DFT results

According to r²SCAN, PdAl₂O₄ (I-42d) has a G-modulus of 52 GPa and a modulus of elasticity of 136 GPa.